DFT results

At the HSE06 on r2SCAN geometries level, an O atom (neighbours Ga at 1.84 Å (which has 4 O), Ga at 1.86 Å (5 O), Zn at 1.95 Å (3 O); 3.84 Å from the defect) at an O vacancy holding one H (charge 0; as H on metal; the missing O was bonded to 1 Ga and 2 Zn; nearest metals Ga at 1.7 Å, Zn at 2.0 Å, Zn at 2.1 Å, Ga at 2.9 Å and Zn at 3.3 Å) in amorphous Ga-Zn-O with Ga:Zn = 1:1 (remark: not checked against measurements; a learned potential made the glass; it may ionize in a larger cell; this form is never the stable one in HSE06) shows a ¹⁷O isotropic hyperfine coupling constant of -42.6 MHz, a smallest-magnitude principal component of the oxygen-17 hyperfine interaction of -36.1 MHz, an intermediate-magnitude principal component of the oxygen-17 hyperfine interaction of -36.5 MHz and a ¹⁷O hyperfine tensor eigenvalue of greatest magnitude of -55.2 MHz.
According to r²SCAN, an O atom (neighbours Zn at 1.97 Å (which has 4 O), Zn at 1.98 Å (3 O), Zn at 2.03 Å (4 O), In at 2.14 Å (3 O); 3.14 Å from the defect) at an O vacancy holding one H (charge 0; as H on metal; the missing O was bonded to 4 Zn; nearest metals Zn at 1.8 Å, Zn at 2.2 Å, Zn at 2.8 Å, Zn at 2.9 Å and In at 3.4 Å) in amorphous In-Ga-Zn oxide (In:Ga:Zn = 1:3:6) (remark: not checked against measurements; a learned potential made the glass; it may ionize in a larger cell; this form is never the stable one in HSE06) has a ¹⁷O isotropic hyperfine coupling constant of -123 MHz, a smallest-magnitude principal component of the oxygen-17 hyperfine interaction of -107 MHz, an intermediate-magnitude principal component of the oxygen-17 hyperfine interaction of -107 MHz and a ¹⁷O hyperfine tensor eigenvalue of greatest magnitude of -154 MHz.
According to HSE06 on r2SCAN geometries, an O atom (neighbours Ga at 1.89 Å (which has 4 O), Ga at 1.92 Å (5 O), Ga at 2.07 Å (4 O); 2.68 Å from the defect) at an O vacancy with one H 3.3 Å away (charge 0; as H on metal; the missing O was bonded to 3 Ga; the metals nearest to the vacant site are Ga at 1.4 Å, Ga at 1.8 Å, Ga at 2.2 Å, Ga at 3.2 Å and Ga at 3.6 Å) in amorphous In-Ga-O with In:Ga = 1:5 (remark: not checked against measurements; a learned potential made the glass; this form is never the stable one in HSE06) has a ¹⁷O isotropic hyperfine coupling constant of -78.0 MHz, a smallest-magnitude principal component of the oxygen-17 hyperfine interaction of -67.0 MHz, an intermediate-magnitude principal component of the oxygen-17 hyperfine interaction of -67.0 MHz and a ¹⁷O hyperfine tensor eigenvalue of greatest magnitude of -98.0 MHz.
At the HSE06 on r2SCAN geometries level, an O atom (neighbours Ga at 1.79 Å (which has 3 O), Ga at 1.82 Å (4 O), Zn at 2.08 Å (5 O); 3.11 Å from the defect) at an O vacancy with one H 2.2 Å away (charge 0; as H on metal; the missing O was bonded to 2 Ga and 1 Zn; the metals nearest to the vacant site are Ga at 1.8 Å, Ga at 2.0 Å, Zn at 2.4 Å, Ga at 3.1 Å and Ga at 3.1 Å) in amorphous Ga-Zn-O with Ga:Zn = 5:1 (remark: not checked against measurements; a learned potential made the glass; this form is never the stable one in HSE06) shows a ¹⁷O isotropic hyperfine coupling constant of -8.7 MHz, a smallest-magnitude principal component of the oxygen-17 hyperfine interaction of 3.3 MHz, an intermediate-magnitude principal component of the oxygen-17 hyperfine interaction of 3.8 MHz and a ¹⁷O hyperfine tensor eigenvalue of greatest magnitude of -33.0 MHz.